1. cubic Mg2W3O8 (No. 198): Boltzmann equation in r2SCAN coherence fraction κ_C/(κ_P + κ_C) at 300 K from r2SCAN BTE calculations 4.00 %, κ_L,max/κ_L,min at 300 K (r2SCAN, BTE) 1.00, lowest directional κ_L at 300 K (r2SCAN, phonon BTE) 8.35 W/mK, average phonon linewidth-to-frequency ratio at 300 K from the Boltzmann transport equation with r2SCAN 1.20 %, r²SCAN-calculated mean κ_ph at 300 K 8.3 W/mK
2. orthorhombic silicon monosulfide (SiS) (No. 36): Boltzmann equation in r2SCAN+D4 coherence fraction κ_C/(κ_P + κ_C) at 300 K from r2SCAN BTE calculations 1.00 %, κ_l,avg (300 K, phonon BTE, r2SCAN) 10.43 W/mK, mode-averaged phonon linewidth normalized by frequency at 300 K in r2SCAN with van der Waals corrections 2.9 %, lowest directional κ_L at 300 K (r2SCAN+vdW) 0.98 W/mK, κ_L,max/κ_L,min at 300 K (r2SCAN, BTE) 16.64
3. monoclinic Ga3AlN4 (No. 8): Boltzmann equation in r2SCAN coherence fraction κ_C/(κ_P + κ_C) at 300 K from r2SCAN BTE calculations 0.07 %, κ_L,max/κ_L,min at 300 K (r2SCAN, BTE) 1.31, lattice thermal conductivity along the least conductive direction at 300 K (r2SCAN) 121 W/mK, average phonon linewidth-to-frequency ratio at 300 K from the Boltzmann transport equation with r2SCAN 0.30 %, κ_l,avg (300 K, phonon BTE, r2SCAN) 139.73 W/mK
4. In3AsSe6 (P-1): Boltzmann equation in r2SCAN+rVV10 coherence fraction κ_C/(κ_P + κ_C) at 300 K from r2SCAN BTE calculations 19.62 %, κ_L,max/κ_L,min at 300 K (r2SCAN, BTE) 2.30, lowest directional κ_L at 300 K (r2SCAN, phonon BTE) 0.58 W/mK, average phonon linewidth-to-frequency ratio at 300 K from the Boltzmann transport equation with r2SCAN 3.72 %, κ_l,avg (300 K, phonon BTE, r2SCAN) 0.91 W/mK
5. hexagonal beryllium telluride (BeTe) (No. 186): Boltzmann equation in r2SCAN+rVV10 coherence fraction κ_C/(κ_P + κ_C) at 300 K from r2SCAN BTE calculations 0.12 %, κ_L,max/κ_L,min at 300 K (r2SCAN, BTE) 1.33, lowest directional κ_L at 300 K (r2SCAN, phonon BTE) 47.22 W/mK, average phonon linewidth-to-frequency ratio at 300 K from the Boltzmann transport equation with r2SCAN 0.21 %, r²SCAN+rVV10 κ_l,avg at T = 300 K 57.7 W/mK
6. B-tantalum pentoxide (No. 15): Boltzmann equation in r2SCAN coherence fraction κ_C/(κ_P + κ_C) at 300 K from r2SCAN BTE calculations 5.00 %, κ_L,max/κ_L,min at 300 K (r2SCAN, BTE) 1.76, lowest directional κ_L at 300 K (r2SCAN, phonon BTE) 6.28 W/mK, average phonon linewidth-to-frequency ratio at 300 K from the Boltzmann transport equation with r2SCAN 1.70 %, κ_l,avg (300 K, phonon BTE, r2SCAN) 9.05 W/mK; vs measured: Ta2O5 (phase not stated): thermal conductivity = 0.2 W/(m K) (thin film coating, photothermal displacement)
7. triclinic Hg4As3P5 (No. 1): Boltzmann equation in r2SCAN+rVV10 coherence fraction κ_C/(κ_P + κ_C) at 300 K from r2SCAN BTE calculations 4.32 %, κ_L,max/κ_L,min at 300 K (r2SCAN, BTE) 1.36, lowest directional κ_L at 300 K (r2SCAN, phonon BTE) 1.13 W/mK, average phonon linewidth-to-frequency ratio at 300 K from the Boltzmann transport equation with r2SCAN 1.48 %, κ_l,avg (300 K, phonon BTE, r2SCAN) 1.29 W/mK
8. tetragonal Mg5Te4S (No. 119): Boltzmann equation in r2SCAN+rVV10 coherence fraction κ_C/(κ_P + κ_C) at 300 K from r2SCAN BTE calculations 1.29 %, κ_L,max/κ_L,min at 300 K (r2SCAN, BTE) 1.54, lowest directional κ_L at 300 K (r2SCAN, phonon BTE) 5.59 W/mK, average phonon linewidth-to-frequency ratio at 300 K from the Boltzmann transport equation with r2SCAN 0.91 %, r²SCAN+rVV10 κ_l,avg at T = 300 K 7.6 W/mK
9. Ag2CdSiTe4 (I-4): Boltzmann equation in r2SCAN+rVV10 coherence fraction κ_C/(κ_P + κ_C) at 300 K from r2SCAN BTE calculations 13.69 %, κ_L,max/κ_L,min at 300 K (r2SCAN, BTE) 1.10, lowest directional κ_L at 300 K (r2SCAN, phonon BTE) 0.70 W/mK, average phonon linewidth-to-frequency ratio at 300 K from the Boltzmann transport equation with r2SCAN 5.36 %, r²SCAN+rVV10 κ_l,avg at T = 300 K 0.74 W/mK
10. orthorhombic Pt7I8Br6 (No. 64): Boltzmann equation in r2SCAN+rVV10 (remark: relaxed again to a volume 8% smaller than its try's) coherence fraction κ_C/(κ_P + κ_C) at 300 K from r2SCAN BTE calculations 11.80 %, average phonon linewidth-to-frequency ratio at 300 K from the Boltzmann transport equation with r2SCAN 2.21 %
11. orthorhombic Ca2GeS4 (No. 62): Boltzmann equation in r2SCAN+rVV10 coherence fraction κ_C/(κ_P + κ_C) at 300 K from r2SCAN BTE calculations 8.24 %, κ_L,max/κ_L,min (r2SCAN+vdW, 300 K) 1.9, lowest directional κ_L at 300 K (r2SCAN+vdW) 2.59 W/mK, mode-averaged phonon linewidth normalized by frequency at 300 K in r2SCAN with van der Waals corrections 1.6 %, κ_l,avg (300 K, phonon BTE, r2SCAN) 3.84 W/mK
12. monoclinic BeAl2SiO6 (No. 14): Boltzmann equation in r2SCAN coherence fraction κ_C/(κ_P + κ_C) at 300 K from r2SCAN BTE calculations 3.14 %, κ_L,max/κ_L,min at 300 K (r2SCAN, BTE) 1.50, lattice thermal conductivity along the least conductive direction at 300 K (r2SCAN) 22.0 W/mK, average phonon linewidth-to-frequency ratio at 300 K from the Boltzmann transport equation with r2SCAN 0.62 %, κ_l,avg (300 K, phonon BTE, r2SCAN) 26.45 W/mK